Calculated properties

Within PBE, the (100) surface plane of t-HfO2 (7.0 Å thin film) is found to have an ionization energy of 5.6 eV.